* tetragonal AlS₂Sn (I4/mcm, no. 140): HSE density of electronic states g(E) within roughly 0.4 eV on either side of the Fermi level 0.261 states/eV per atom